Crystal & Space group & System & Theory & Remark & Result \\
\hline
W(110) (clean surface) & - & ordered monolayer of the phosphonic acid C11H25O3P (R-PO(OH)2 → RPO3H* + ½ H2, R = undecyl), grafting density 4.72 molecules/nm², 1 per simulation cell & rev-vdW-DF2 & this kind of calculation missed its lab check; such tilts were far too large & inclination of the molecular tails to the surface normal 33 deg \\
Si(100)-(2×1), with one OH and one H on each dimer, and every OH on the same side of the row & - & C atom (in C7H6O; bonded to 3 C) of reacted benzaldehyde (inserted into a surface Si-Si bond), coverage 0.85 per nm² & r2SCAN+rVV10 & other products may be lower & length of the shortest carbon–carbon bond 1.39 angstrom; length of the longest carbon–carbon bond 1.50 angstrom; Δz above the uppermost heavy atom of the adsorbate-free surface 1.2 angstrom \\
surface-bound CH3Cl on aluminum-terminated θ-CuAl2(001) & - & - & optB88-vdW//rev-vdW-DF2 & the same calculation in rev-vdW-DF2 missed its lab check & ΔE_ads (negative for stable adsorption) -0.36 eV; formation energy relative to CH4(g), HCl(g) and H2(g) 0.47 eV \\
sulfur impurity at the CSL Σ5 (310)[001] symmetric tilt boundary in fcc copper & - & area per solute atom of 0.81 nm² & RPBE & the same calculation in r2SCAN missed its lab check & solute binding energy at the most stable site relative to a substitutional site in bulk Cu, negative if bound -0.85 eV \\
gas-phase protolysis Ni(CH2CHCH2)Cp + HCOOH → Ni(HCOO)Cp + CH3CHCH2 & - & - & r2SCAN-D4//ωB97X-D3(BJ) & the same calculation in ωB97M-V missed its lab check on activation energies & activation enthalpy at 298 K relative to the separated reactants on the triplet surface 37.9 kJ mol⁻¹ \\
the gas-phase dissociation (SiMeCl2)2⁻ → CH3SiClSiCl2CH3 + Cl⁻ & - & parent molecule: 1,1,2,2-tetrachloro-1,2-dimethyldisilane & ωB97M-V//ωB97X-D3(BJ) & not checked against measurements & ΔE of dissociation at 0 K 1.74 eV \\
underdense amorphous InGaZnO4 of density 5.53 g/cm³ & - & In atom (bonded to 6 O; 3.51 Å from the defect) at an O vacancy holding one H (charge -1; as H on metal; the missing O was bonded to 2 In and 1 Zn; nearest metals In at 2.0 Å, In at 2.1 Å, Zn at 2.7 Å, Zn at 3.5 Å and In at 3.6 Å) & LAK on r2SCAN geometries & such values missed their lab check, which had only other elements; a learned potential made the glass; it may ionize in a larger cell; metals trap two of the electrons, and in HSE06 such forms are almost never as stable as charge +1 & nuclear quadrupole interaction constant C_Q(¹¹⁵In) -151 MHz \\
a free-standing (110) film of 5 cation layers cut from cubic (Fm-3m) ZrO2 & - & bare, held to its symmetry & one-shot HSE06 on r2SCAN+rVV10 orbitals and geometries & not checked against measurements; keeps its phase only while its symmetry is held; the k-mesh can miss a band edge & VBM depth below the mean vacuum level of the two faces 5.71 eV; electron affinity E_vac − E_C (avg. of both sides) 1.31 eV; calculated E_g (counting any surface states) 4.40 eV \\
a-GaZnO (Ga:Zn = 1:2) & - & O atom (bonded to 1 Ga and 3 Zn; 2.96 Å from the defect) at interstitial H (charge -1; as H on metal; nearest metals Zn at 1.7 Å, Zn at 1.7 Å, Zn at 2.8 Å, Ga at 2.8 Å and Zn at 3.1 Å) & DFT-r2SCAN & such values missed their lab check; a learned potential made the glass; usually not the lowest form at this charge & C_Q(¹⁷O) -2.10 MHz; EFG asymmetry parameter η 0.85 \\
the gas-phase dissociative electron attachment e⁻ + WI3 → WI2 + I⁻ & - & - & B2GP-PLYP-D3(BJ)//ωB97X-D3(BJ) & not checked against measurements & thermodynamic threshold (T = 0 K) 0.39 eV \\
a-InGaO (In:Ga = 2:1) & - & O atom (bonded to 4 In; 3.55 Å from the defect) at interstitial H (charge +1; as a hydroxyl; nearest metals In at 2.6 Å, In at 2.6 Å, In at 2.9 Å, In at 3.2 Å and Ga at 3.4 Å) & DFT-r2SCAN & not checked against measurements; a learned potential made the glass; without the cell's charged background, about 0.2 eV higher per unit of positive charge; with the core hole its sign may differ & initial-state O 1s core-level binding energy shift relative to the O average in the defect-free film -0.27 eV; O 1s binding energy shift without final-state effects, relative to the same atom in the absence of the defect -0.01 eV \\
α-quartz SiO2 & - & silver substituting for silicon, charge 0, spin 1/2, about C2 symmetry, nucleus: Si with 4 O at 1.61 to 1.62 Å, 4.13 Å from the atom with the most spin, mean of 2 alike & PBEsol on HSE06 geometries & HSE06, which gave the structure, may spread the hole too far & local spin population from Voronoi analysis 0.001 electrons \\
hydroxyl-covered α-Al2O3(0001) surface bearing 15.3 bridging OH groups nm⁻² & - & reaction (O)2AlMe* + H2O → (O)2Al(OH)* + CH4 (co-reactant's ligand exchange; following O-H* + AlMe3 → O-AlMe2* + CH4 and then O-H* + O-AlMe2* → (O)2AlMe* + CH4; the grafted Al is bonded to one Al, two O and one OH of the surface), periodic surface cell, 1.37 nm² & transition-state theory on ωB97M-V//r2SCAN+rVV10 & r2SCAN+rVV10 missed its lab check on barriers; a higher saddle may lie on the way & log₁₀ of the rate of crossing the barrier from the gas, per free site, in s⁻¹, at p = 1 Torr and T = 100 °C -6.9; log₁₀ of the rate of crossing the barrier from the gas, per free site, in s⁻¹, at p = 1 Torr and T = 200 °C -5.1; log₁₀ of the rate of crossing the barrier from the gas, per free site, in s⁻¹, at p = 1 Torr and T = 300 °C -3.9; log₁₀ of the rate of crossing the barrier from the gas, per free site, in s⁻¹, at p = 1 Torr and T = 400 °C -3.0; log10 of the surface reaction rate constant in s⁻¹, starting from the adsorbed state, at 100 °C -4.3; log10 of the surface reaction rate constant in s⁻¹, starting from the adsorbed state, at 200 °C -0.9 \\
wurtzite ZnO with 8.33% Ca on the cation sublattice & - & film orientation (0001), +2% biaxial strain, Zn44Ca4O48 simulation cell, one quasi-random structure & DFT-r2SCAN & the same calculation in r2SCAN+rVV10 missed its lab check & high-frequency relative permittivity ε_∞ perpendicular to c 4.21; optical dielectric constant along the c-axis 4.20 \\
rutile TiO2 & P42/mnm & Sr on Ti's site & r2SCAN with HSE06 band edges + a polaron self-interaction correction & a charge may not be stable & zero-phonon line for electron capture in charge state -1 3.10 eV; reorganisation energy λ for electron capture by a centre of charge -1 1.01 eV; average phonon energy for electron capture in charge state -1 62 meV; HR factor S, lower limit (e⁻ capture, charge state -1) 16.3; classical nonradiative multiphonon (NMP) barrier for electron capture in charge state -1 1.08 eV; 300 K emission peak width (FWHM) for capture of a CBM electron by the -1 charge state 0.65 eV \\
TiN & Fm-3m & under a constant hydrostatic pressure of 8 GPa, in shear on (110) along [1-10], other stresses relaxed, stress and strain counted from the hydrostatic state & DFT-r2SCAN & - & length of the most stretched Ti–N bond at 0% shear strain 2.098 angstrom; length of the most stretched Ti–N bond at 1.4% shear strain 2.113 angstrom; length of the most stretched Ti–N bond at 3.5% shear strain 2.137 angstrom; length of the most stretched Ti–N bond at 7% shear strain 2.181 angstrom; length of the most stretched Ti–N bond at 10.5% shear strain 2.229 angstrom \\
Si–O bond cleavage in Si(OH)3-OSi(OH)3 (a cluster model of SiO2) by HF2⁻ in aqueous solution & - & 1 M etchant, 6 more waters treated explicitly, associative channel & r2SCAN-D4/SMD//B3LYP-D4 & this method missed its lab check & relative Gibbs energy of the pre-reactive complex (25 °C, separated reactants as zero) -13.3 kJ mol⁻¹; ΔG‡(TS1) vs. separated reactants (Si–F formation, 25 °C) 33.5 kJ mol⁻¹; ΔG_IM relative to the sum of the isolated reactants (adduct intermediate, T = 25 °C) 9.4 kJ mol⁻¹; free-energy change from the separated reactants to the second transition state (Si–O bond scission accompanied by hydrogen transfer) at 25 °C 26.4 kJ mol⁻¹; ΔG_PC relative to isolated reactants (T = 25 °C) -8.5 kJ mol⁻¹ \\
amorphous In-Ga-Zn oxide (In:Ga:Zn = 2:1:2) & - & Zn atom (bonded to 4 O; 3.27 Å from the defect) at interstitial H (charge -1; as H on metal; nearest metals Zn at 1.5 Å, Zn at 1.9 Å, Zn at 2.3 Å, In at 2.7 Å and Zn at 3.3 Å) & DFT-r2SCAN & such values missed their lab check; a learned potential made the glass; usually not the lowest form at this charge; includes a lasting rearrangement of the glass & ⁶⁷Zn quadrupolar coupling constant C_Q 17.0 MHz; EFG asymmetry parameter η 0.35 \\
monoclinic HfO2 & P21/c & complex formed by tin substituting for hafnium and an oxygen vacancy defect, charge -1, spin 1/2, on the O site with 3 Hf at a mean 2.08 Å, about C1 symmetry, nucleus: O with 3 Hf at 2.07 to 2.15 Å, 2.89 Å from the atom with the most spin & DFT-HSE06 & - & p contribution to the site's PAW-sphere spin magnetisation 0.011 electrons \\
interstitial O at the (101) twin boundary in MnP-type NiSi & - & 0.99 solute atoms per nm² & r2SCAN + Landauer transport & this method missed its lab check on pure metals' clean boundaries; a lower structure may exist; may not be converged & solute-induced increase in specific grain boundary resistance 0.34 fΩ m²; AR 2.02 fΩ m²; mean electron reflectivity 55.7 %; area-normalised Landauer conductance, G/A 0.2762 ×10¹⁵ S/m² \\
β-Si3N4 & - & complex formed by a nitrogen vacancy defect and hydrogen in an interstitial position, charge +2, on the N site with 3 Si at 1.73 Å, atom: Si with 3 N at 1.66 Å, 2.4 Å from the defect & DFT-r2SCAN & - & net Bader charge on Si in the ground state 2.96 e; Si Bader charge variation ΔQ with respect to the perfect lattice -0.12 e \\
α-MoSi2 & I4/mmm & Sn on Si's site & DFT-r2SCAN & not checked against measurements & relaxation volume ΔV_rel 9.4 Å3; strain derivative of the formation energy under tensile biaxial strain in the (001) plane -181 meV/%; formation energy change per unit tensile strain under [100] uniaxial stress -69 meV/% \\
amorphous Si2N2O with 1.7 NH2, 3.4 OH and 3.4 NH per nm² & - & reaction O-H* + SiHCl3 → O-SiHCl2* + HCl, 1.18 nm² cell & HSE06-D3(BJ)//r2SCAN+rVV10 & r2SCAN+rVV10 missed its lab check on barriers; its edge-sharing tetrahedra may be unusually reactive; one patch of a glass that a learned potential made; the slab has a lower form & ΔE_TS (vs. separated reactants) -0.33 eV \\
gas-phase reaction MoCp(allyl)(CO)2 → Mo(allyl)(CO)2 + Cp & - & - & ωB97M-V//PBE0-D3(BJ) & not checked against measurements; a ground state's spin is unsure & bond dissociation enthalpy (BDE) at 298 K 478.9 kJ mol⁻¹; Δ_rG (298 K, 1 bar) 411 kJ mol⁻¹; Δ_rG (500 K, 1 bar) 365 kJ mol⁻¹; Δ_rG (700 K, 1 bar) 319 kJ mol⁻¹ \\
an O vacancy in amorphous In-Ga-Zn oxide (In:Ga:Zn = 1:4:1) & - & 174-atom sample no. 6, Fermi level at the conduction band minimum, against ½O2 & HSE06 (relaxed in HSE06) & a learned potential made the glass; not checked against measurements & defect formation energy at the lowest-energy site, q = +2 3.38 eV; defect formation energy at the lowest-energy site, q = 0 2.67 eV \\
gaseous GaF3(CO) & - & name: carbonyltrifluorogallium & ωB97M-V//ωB97X-D3(BJ) & - & energy change of the anion on relaxation from the neutral geometry -1.53 eV \\
oxygen vacancy near the a-Al2O3/a-SiO2 interface & - & 6.1 Å into the amorphous SiO2 from interface 1, total charge 0, reaction: among the atoms of Si-Si + H2, a step that breaks H-H and forms Si-H and Si-H & HISS + transition-state theory with a kT/h prefactor & one path at one site in one model; a more direct path may be much lower; may include a change elsewhere in the stack; not checked against measurements & log10(k_forward [s⁻¹]), ZPE included, at 125 °C -0.7; log10(k_forward [s⁻¹]), ZPE included, at 400 °C 5.1; log10 of the reverse-reaction rate per second with zero-point vibrational energy correction, 125 °C -40.0; log10 of the reverse-reaction rate per second with zero-point vibrational energy correction, 400 °C -18.1 \\
(111) facet of Y2O3 in the bixbyite structure, hydroxylated to 3.1 bridging OH per nm² & - & Cl atom (in Cl3Hf; bonded to Hf; accepting an H bond from O) of the adsorbed product of the step O-H* + HfCl4 → O-HfCl3* + HCl, surface coverage 0.52 nm⁻² & PBEsol ΔSCF on r2SCAN+rVV10 geometries & not checked against measurements; the product may have lower forms & Cl 2p3/2 CLS vs. Hf-bonded Cl in gas-phase HfCl4 -3.11 eV \\
gas-phase dissociative electron attachment e⁻ + CH2SiMe3 → CH3Si(CH2)CH3⁻ + CH3 & - & parent molecule: trimethylsilylmethyl radical & B2GP-PLYP-D3(BJ)//ωB97X-D3(BJ) & not checked against measurements & thermodynamic threshold (T = 0 K) 2.45 eV \\
4H-SiC (space group P6₃mc) in which Sn replaces 6.25% of the Si atoms (3.0×10²¹ cm⁻³) & - & neutral dopants periodically arranged on hexagonal sites (4 C neighbors, symmetry 3m), undoped lattice constants from r2SCAN, SOC omitted & TASK on r2SCAN geometries & not checked against measurements; another form is close in energy, and other methods may prefer it & ΔE_V on doping (host-core aligned) 0.146 eV; unfolded spectral weight of the valence band maximum 74 %; Sn share of the VB edge 11 %; doping-induced conduction band edge shift (aligned at the host cores) 0.082 eV; spectral weight P_Km(k) of the conduction band edge state 95 %; Sn character at the bottom of the conduction band 4.6 % \\
tetragonal (P42/nmc) Hf0.5Zr0.5O2 with Si on 6.25% of the cation sites & - & clamped to the polar phase's (001) plane at +1% biaxial strain, in its own lowest orientation, one quasi-random Hf15Zr15Si2O64 cell & DFT-r2SCAN & the same calculation in r2SCAN+rVV10 missed its lab check; the tetragonal cell is distorted, and is tetragonal only on average; linear only in small fields & mean static k value at fixed strain 27.0; static ε^S_33 in the film frame, with the fourfold axis in the film plane 31.5; smallest eigenvalue of the static ε_r tensor at zero strain change 19.2; intermediate principal clamped static permittivity ε^S 28.2; largest principal low-frequency dielectric constant, clamped (fixed strain) 33.6 \\
gaseous GeH(OMe)3 & - & name: trimethoxygermane & PBE0-D3(BJ)//ωB97X-D3(BJ) & not checked against measurements & vertical ionization energy 9.79 eV; adiabatic ionization energy 9.29 eV \\